Computed values

[r2SCAN+D3(BJ)] Sn2SSe3 [Pmn21]: E_form = -0.5 eV per atom
[LAK] CdYCu intermetallic [No. 189] (remark: doubtful: it includes the strain energy of another functional's geometry): E_form = -0.3 eV per atom
[SevenNet-0 (machine-learned potential)] HfZrCSi [No. 123]: E_form = -0.3 eV per atom
[DFT (r2SCAN)] Ba₂GaAsP [No. 59]: E_form = -1.0 eV per atom
[SevenNet-0 (machine-learned potential)] Pt₈Sb (platinum antimonide) [No. 139]: E_form = -0.1 eV per atom
[revTPSS] Y₄SiPSe₂ [No. 10] (remark: doubtful: it includes the strain energy of another functional's geometry): E_form = -1.7 eV per atom
[DFT (PBEsol)] Hf₂Ni₂Au intermetallic [No. 127]: E_form = -0.6 eV per atom
[vdW-DF2] Ag₂CdSnS₂Se₂ [No. 42] (remark: doubtful: it includes the strain energy of another functional's geometry): E_form = -0.3 eV per atom
[BEEF-vdW] Ti₃Cu₂Al₄ intermetallic [No. 12] (remark: doubtful: it includes the strain energy of another functional's geometry): E_form = -0.3 eV per atom
[hybrid DFT (HSE06)] Zn4STe3 [Cm] (remark: doubtful: it includes the strain energy of another functional's geometry): E_form = -0.7 eV per atom
[SevenNet-l3i5 (machine-learned potential)] Hf₄FeSi (hafnium iron silicide) [No. 124]: E_form = -0.5 eV per atom
[PBEsol+D3(BJ)] KLiCu2Br4 [I222] (remark: doubtful: it includes the strain energy of another functional's geometry): E_form = -1.0 eV per atom
[vdW-DF2] CoAuAgSn₂ intermetallic [No. 156] (remark: doubtful: it includes the strain energy of another functional's geometry): E_form = 0.3 eV per atom
[DFT (r2SCAN)] Zr₂TiSe₆ (zirconium titanium selenide) [No. 162] (remark: doubtful: it includes the strain energy of another functional's geometry): E_form = -1.5 eV per atom
[DFT (r2SCAN)] Cd₂ZnTe₃ (cadmium zinc telluride) [No. 5]: E_form = -0.6 eV per atom
[DFT (r2SCAN)] Mn3Co2Te6 [R-3] (remark: doubtful): E_form = -0.3 eV per atom